DFT results

Crystal, Space group, System, Functional, N↑ − N↓ in the atom's Voronoi cell [electrons]
monoclinic HfO2, P21/c, "Mg on Hf's site next to Y on Hf's site, charge 0, spin 1/2, about C1 symmetry, nucleus: Hf with 7 O at 2.09 to 2.26 Å, 3.1 Å from the atom with the most spin", DD-PBE0 on HSE06 geometries, -0.005